Q: What does PBEsol on r²SCAN+rVV10 geometries give for anatase TiO2 co-doped with 1 Dy substituting for Ti and 1 interstitial H per 16 formula units (zero-stress geometry in Pm, lowest-energy atomic arrangement found, directions of the perfect anatase cell, taking a ≤ b) (remark: not checked against measurements)?
A: The average Born effective charge of Ti along the a axis is 6.26 e, the average Ti Born charge Z* parallel to b is 6.35 e, the avg. Ti Born effective charge (BEC, cc component) is 5.57 e, the average Born effective charge of Dy along the a axis is 3.99 e, the average Dy Born charge Z* parallel to b is 4.52 e and the avg. Dy Born effective charge (BEC, cc component) is 4.21 e.

Q: What does PBEsol on r²SCAN+rVV10 geometries give for perovskite SrTiO3 with 1 Bi for Sr and 1 Sc for Ti in 8 formula units (one quasi-random cell, stress-free, space group R3, pseudocubic axes a ≤ b ≤ c) (remark: not checked against measurements)?
A: The average Born effective charge of Ti along the a axis is 6.34 e, the average Ti Born charge Z* parallel to b is 6.34 e, the avg. Ti Born effective charge (BEC, cc component) is 6.34 e, the average Born effective charge of Sc along the a axis is 4.66 e, the average Sc Born charge Z* parallel to b is 4.66 e and the avg. Sc Born effective charge (BEC, cc component) is 4.66 e.

Task: estimate the PBEsol on r²SCAN+rVV10 geometries result for anatase TiO2 with 1 S for O in 16 formula units (stress-free, space group P1, the ideal anatase cell's axes a ≤ b) (remark: not checked against measurements; functionals give different space groups).
Answer: average Born effective charge of Ti along the a axis 6.32 e, average Ti Born charge Z* parallel to b 6.39 e, avg. Ti Born effective charge (BEC, cc component) 5.69 e, average Born effective charge of O along the a axis -3.25 e, average O Born charge Z* parallel to b -3.18 e and avg. O Born effective charge (BEC, cc component) -2.89 e